KCdI₃ (space group Pm-3m, no. 221) by r2SCAN -> lowest optical phonon at the zone centre (negative if imaginary) -33.83 cm⁻¹
LaScPb (space group I4/mmm, no. 139) by PBEsol -> lowest optical phonon at the zone centre (negative if imaginary) 51.49 cm⁻¹
Rb₃K₃Cu₂O₂ (space group P-4m2, no. 115) by PBE -> lowest optical phonon at the zone centre (negative if imaginary) 29.42 cm⁻¹
Pd₂RuPtSi₈ (space group Pmm2, no. 25) by PET-OMat-S (machine-learned potential) -> lowest optical phonon at the zone centre (negative if imaginary) 45.74 cm⁻¹
LiSbS₂ (space group R-3m, no. 166), in the LiSbSe₂ lattice by PET-MAD-S 1.6 (machine-learned potential) -> lowest optical phonon at the zone centre (negative if imaginary) -129.3 cm⁻¹
KTiPCl (space group R3m, no. 160) by LDA -> lowest optical phonon at the zone centre (negative if imaginary) 115.8 cm⁻¹
alpha-quartz SiO₂, (0001)-plane biaxial strain: +1.2% by PBE -> lowest optical phonon at the zone centre (negative if imaginary) 104.5 cm⁻¹, mean electronic relative permittivity 2.392 [expt.: unstrained SiO2 (α-quartz, P3121): electronic permittivity 2.4]
PdSe (space group P6₃/mmc, no. 194) by WC -> lowest optical phonon at the zone centre (negative if imaginary) 86.16 cm⁻¹
La₂TeO₆ (space group R-3, no. 148) by PBE -> lowest optical phonon at the zone centre (negative if imaginary) 62.06 cm⁻¹, mean electronic relative permittivity 4.168, long-wavelength refractive index (mean over directions) 2.042, birefringence (extraordinary less ordinary index) -0.047
BiSc₂N₃ (space group Immm, no. 71) by PET-MAD-S 1.6+D3(BJ) (machine-learned potential) -> lowest optical phonon at the zone centre (negative if imaginary) 98.84 cm⁻¹
cubic BaSnO₃ (space group Pm-3m, no. 221), uniaxial [111] strain of +1%, laterally clamped by CHGNet 0.3.0 (machine-learned potential) -> lowest optical phonon at the zone centre (negative if imaginary) 70.38 cm⁻¹
Mg2Pb (space group Fm-3m), +1.5% uniaxial strain along [001] by PW91 -> lowest optical phonon at the zone centre (negative if imaginary) 154.9 cm⁻¹
ZrNbMo₂ (space group P2/m, no. 10) by PBEsol -> lowest optical phonon at the zone centre (negative if imaginary) 137.2 cm⁻¹
Ba₃NAs (space group Pm-3m, no. 221), uniaxial [111] strain of +1%, laterally clamped by PBEsol (remark: doubtful: two programs disagree under PBEsol) -> lowest optical phonon at the zone centre (negative if imaginary) -221.5 cm⁻¹
BaPd₂PAs (space group P4mm, no. 99) by PET-OMat-S (machine-learned potential) -> lowest optical phonon at the zone centre (negative if imaginary) 81.16 cm⁻¹
Ge₂Bi₂Te₅ (space group Cm, no. 8) by PET-OMAD-S (machine-learned potential) -> lowest optical phonon at the zone centre (negative if imaginary) -67.66 cm⁻¹
alpha-SnO (space group P4/nmm, no. 129) by LDA -> lowest optical phonon at the zone centre (negative if imaginary) 119.2 cm⁻¹
PbH₂ (space group Pnma, no. 62) by PBEsol -> lowest optical phonon at the zone centre (negative if imaginary) -335.6 cm⁻¹
In₂GaP₃ (space group Imm2, no. 44) by MACE-MPA-0 (machine-learned potential) -> lowest optical phonon at the zone centre (negative if imaginary) 73.99 cm⁻¹
half-Heusler LuNiSb (space group F-43m, no. 216) by AM05 -> lowest optical phonon at the zone centre (negative if imaginary) 165.8 cm⁻¹
Ti₃Co₃GeSi₂ (space group P-62m, no. 189) by SevenNet-0 (machine-learned potential) -> lowest optical phonon at the zone centre (negative if imaginary) 107.4 cm⁻¹
PdFe (space group P-3m1, no. 164) by PET-OMat-S (machine-learned potential) -> lowest optical phonon at the zone centre (negative if imaginary) -77.59 cm⁻¹
Pt₂CuAl (space group P4/mmm, no. 123), uniaxial [001] strain of +2.4% by EAM (force field) (remark: doubtful: it relaxed to a cell whose proportions differ from the given one's by over 8%) -> lowest optical phonon at the zone centre (negative if imaginary) 96.20 cm⁻¹
AlCu (space group P4/mmm, no. 123), (001)-plane biaxial strain: +2.25% by vdW-DF-cx -> lowest optical phonon at the zone centre (negative if imaginary) 231.6 cm⁻¹